r2SCAN+SOC gives CsNaZnH4 in P21/m a valence spin splitting of 0.00 meV, a valence spin splitting coefficient α of 0.00 eV Å, a conduction spin splitting of 0.00 meV and a conduction spin splitting coefficient α of 0.00 eV Å.

r²SCAN gives Rh2HfGe in Cmcm a nearest neighbours (Rh–Ge) of 2.52 Å and a nearest neighbours (Rh–Hf) of 2.78 Å.

r²SCAN gives rubidium lithium uranium sulfide (RbLiU$_{2}$S$_{5}$) in I4/mcm a largest spin moment within a sphere of 1.87 μB and a best other order less best altermagnet of -7.0 meV per magnetic atom.

r2SCAN+SOC gives CsAuF4 in Immm a valence spin splitting of 0.00 meV, a valence spin splitting coefficient α of 0.00 eV Å, a conduction spin splitting of 0.00 meV and a conduction spin splitting coefficient α of 0.00 eV Å.

r2SCAN+U+rVV10 predicts that In2CrF4 in P2/m has an electrons per atom (filled shells, In 5s) of 1.2, a band centre from the Fermi level (filled shells, In 5s) of -4.86 eV, an electrons per atom (filled shells, In 5p) of 1.1, a band centre from the Fermi level (filled shells, In 5p) of -4.54 eV, an electrons per atom (filled shells, Cr 3d) of 4.3 and a band centre from the Fermi level (filled shells, Cr 3d) of -2.59 eV.

r2SCAN+U predicts that CoMn$_{2}$SiO$_{4}$ in Cm has a gap slope with pressure of 21.0 meV/GPa, a calculated gap slope with log volume of -2.13 eV, a calculated least direct gap slope with log volume of -1.88 eV, a log moment slope with log volume of 0.08 and a hydrostatic bulk modulus of 102 GPa.

r²SCAN gives K3LiZr3S8 in R-3m an electrons per atom (filled shells, K 3p) of 6.0, a band centre from the valence band top (filled shells, K 3p) of -13.67 eV, an electrons per atom (filled shells, Zr 4d) of 2.6, an electrons per atom (filled shells, S 3p) of 4.9 and a band centre from the valence band top (filled shells, S 3p) of -2.20 eV.

r2SCAN+rVV10 predicts that Rb$_{2}$MnGeS$_{4}$ in Fddd has an energy above hull of 48 meV/atom, a cohesive energy of 3.76 eV/atom and a density of 3.12 g/cm³.